First-principles data

the reaction cyclo[C(CCH)CHCHCHCH]* → cyclo[C(CCH)CCHCHCH]* + H* on Al/Ir-terminated IrAl(110)
functional: r2SCAN+rVV10//rev-vdW-DF2
remark: not checked against measurements
surface reaction energy ΔE, each adsorbate in its own cell: -0.16 eV

*SiH₂Cl₂ → *SiHCl₂ + *H over Mo(111)
functional: RPBE//rev-vdW-DF2
remark: not checked against measurements
surface reaction energy ΔE, each adsorbate in its own cell: -0.80 eV

CH₃NC(CH₃)NCH* + O* → CH₃NC(CH₃)NC* + OH* step on the (111) surface of Ir
functional: RPBE//rev-vdW-DF2
remark: not checked against measurements
surface reaction energy ΔE, each adsorbate in its own cell: -0.10 eV

amorphous SiO2 with 4.1 OH per nm², reaction [CHO2]* + HfCl4 → Cl* + [CHO2]HfCl3 at a full inhibitor layer of HCOOH (bound by HCOOH + OH* → CHO2* + H2O; 4.1 per nm²), 1.45 nm² cell
functional: ωB97M-V//r2SCAN+rVV10
remark: not checked against measurements; one patch of a glass that a learned potential made; the slab has a lower form
adsorbed-product state energy with respect to the isolated reactants: -0.88 eV
net reaction energy with reactants and products at infinite separation: 0.14 eV

reaction iPr-amd* + O* → CH3CH(CH2)NC(CH3)NCH(CH3)CH3* + OH* on Co(0001), iPr-amd: N,N'-diisopropylacetamidinate
functional: RPBE//rev-vdW-DF2
remark: not checked against measurements
surface reaction energy ΔE, each adsorbate in its own cell: 0.60 eV

reaction ZrCl3* → ZrCl2* + Cl* on Si-terminated ZrSi2(021) (axes c < a < b)
functional: rev-vdW-DF2
remark: this method puts whole depositions too far uphill
surface reaction energy ΔE, each adsorbate in its own cell: 0.00 eV

Ti(NH₃)F₂(a) → Ti(NH₂)F₂(a) + H(a) on TiN(100)-N/Ti
functional: rev-vdW-DF2
remark: this method puts whole depositions too far uphill
surface reaction energy ΔE, each adsorbate in its own cell: -0.09 eV

Si(111) covered by 1 ML F (one per top Si atom), etch step (*Si)3SiF + F(g) → (*Si)2SiF2 + *Si• (F• breaking the Si-Si back bond), 1.15 nm² cell
functional: r2SCAN+rVV10
remark: not checked against measurements; its electronic state is in doubt
reaction energy referenced to the separated reactants: -3.55 eV

the reaction SiN(CH3)2* → N(CH3)2* + Si* on Si-terminated Mo3Si(110)
functional: RPBE//rev-vdW-DF2
remark: not checked against measurements
surface reaction energy ΔE, each adsorbate in its own cell: -0.01 eV

amorphous Al₂O₃ with 7.2 OH per 100 Å² of surface, reaction Mo(C6H6)2 → Mo(C6H6)* + C6H6 at a full inhibitor layer of bis(dimethylamino)dimethylsilane (bound by SiMe2(NMe2)2 + H* → SiC4H12N* + C2H7N; 1.8 per nm²), 1.11 nm² cell
functional: r2SCAN+rVV10
remark: not checked against measurements; a structure isn't fully relaxed; one patch of a glass that a learned potential made; the slab has a lower form
net reaction energy with reactants and products at infinite separation: 2.08 eV

AlBrI* → AlBr* + I* on the Al-terminated Al₃Ti(110) surface
functional: optB88-vdW//rev-vdW-DF2
remark: this method puts whole depositions too far uphill
surface reaction energy ΔE, each adsorbate in its own cell: 0.27 eV

fragmentation Ta(NH)Br₃(a) → TaBr₃(a) + NH(a) on (10-11)-oriented ε-TaN with nitrogen termination
functional: optB88-vdW//rev-vdW-DF2
remark: this method puts whole depositions too far uphill
surface reaction energy ΔE, each adsorbate in its own cell: -0.24 eV

formation of NH* and OH* from NH₂* and O* on the Si-terminated (011) facet of IrSi (unit cell with b < a < c)
functional: optB88-vdW//rev-vdW-DF2
remark: not checked against measurements
surface reaction energy ΔE, each adsorbate in its own cell: 0.10 eV

the reaction (Cp)* → CHCHCHCHCH* on Ni-terminated δ-Ni2Si(100) (axes b < a < c)
functional: RPBE//rev-vdW-DF2
remark: not checked against measurements
surface reaction energy ΔE, each adsorbate in its own cell: 0.92 eV

Ge(100) (2×1) reconstructed surface with every dimer atom capped by one H, reaction Ge2H6 → GeH2(GeH3)* + H*, 1.28 nm² cell
functional: HSE06-D3(BJ)//r2SCAN+rVV10
remark: not checked against measurements
adsorbed-product state energy with respect to the isolated reactants: -0.62 eV

elementary step AlFI₂* → AlFI* + I* on the Al-terminated (110) surface of γ-TiAl
functional: RPBE//rev-vdW-DF2
remark: this method puts whole depositions too far uphill
surface reaction energy ΔE, each adsorbate in its own cell: 0.09 eV

β-Si₃N₄(0001) substrate with reactive-site densities of 6.0 NH₂/nm² and 6.0 NH/nm², reaction N-AlMe2* + NH3 + NH3 → N-AlMe(NH2)* + CH4 + NH3 (co-reactant's ligand exchange; following N-H* + AlMe3 → N-AlMe2* + CH4; the grafted Al is bonded to one N and two NH2 of the surface), 1.50 nm² cell
functional: r2SCAN+rVV10
remark: not checked against measurements; other bonds change too
net reaction energy including product desorption, from separated reactants to separated products: -0.49 eV
energy of the adsorbed products relative to the separated reactants, before desorption: -1.04 eV
E_des (both gaseous products together): 0.55 eV

reaction tmeda* → CH3N(CH3)CH2CHN(CH3)CH3* + H* on Ni/Si-terminated NiSi(010) (axes b < a < c), tmeda: tetramethylethylenediamine
functional: rev-vdW-DF2
remark: not checked against measurements
surface reaction energy ΔE, each adsorbate in its own cell: -0.78 eV

amorphous SiOₓ with x = 1.75 (modelled as Si40O70), reaction Si-O + H2O → Si-OH + H-O of one molecule with one Si-O bond, at one 1.62 Å bond picked as typical, with the attacked Si bonded to 4 O, and the leaving O to 2 Si at an angle of 127° to the bond
functional: r2SCAN on r2SCAN+rVV10 geometries
remark: the same calculation in r2SCAN+rVV10 missed its lab check on reaction energies; the glass is a bond-switching model
energy of the product minus that of the free molecule plus the empty glass: 0.74 eV

the reaction Mo((CH3)3CNH2)((CH3)3CN)N* → Mo((CH3)3CN)N* + (CH3)3CNH2* on Mo/N-terminated β-Mo2N(001)
functional: rev-vdW-DF2
remark: this method puts whole depositions too far uphill; the program warned about an electronic state
surface reaction energy ΔE, each adsorbate in its own cell: 0.01 eV

otherwise chlorine-covered silicon (001)-(2×1) surface with SB steps in the rebonded configuration, reaction Br* + H* → HBr(g) (recombinative desorption) at two neighbouring rebonded atoms at a step's foot (Si-Br and Ge-H), 4.73 nm² cell
functional: HSE06-D3(BJ)//r2SCAN+rVV10
remark: not checked against measurements
ΔE to the non-interacting products (reaction energy): 2.94 eV
energy of reaction to the adsorbed products (desorption not included): 2.26 eV
energy required to desorb the gaseous product: 0.69 eV

otherwise H-covered 4H-SiC(0001) with bilayer steps, reaction CH3* → CH2* + H* (decomposition of an adsorbed fragment; the group's H moves to a surface C atom that is two bonds from its site) at two neighbouring atoms of a step's edge (C-CH3 and bare C), 2.62 nm² cell
functional: ωB97M-V//r2SCAN+rVV10 with a CCSD(T) cluster correction
remark: not checked against measurements
reaction energy: -0.29 eV

the reaction SiH3I* → SiH3* + I* on Co/Si-terminated CoSi(100)
functional: optB88-vdW//rev-vdW-DF2
remark: not checked against measurements
surface reaction energy ΔE, each adsorbate in its own cell: -0.01 eV

amorphous Ta₂O₅ with 4.7 OH per 100 Å² of surface, reaction O-H* + Ru(EtCp)2 → O-Ru(EtCp)* + EtCpH (Ru(EtCp)2 = bis(ethylcyclopentadienyl)ruthenium) at a full inhibitor layer of trimethoxy(propyl)silane (bound by Si(nPr)(OMe)3 + H* → SiC5H13O2* + CH4O; 1.6 per nm²), 1.27 nm² cell
functional: optB88-vdW//r2SCAN+rVV10
remark: not checked against measurements; one patch of a glass that a learned potential made; the slab has a lower form
adsorbed-product state energy with respect to the isolated reactants: 0.45 eV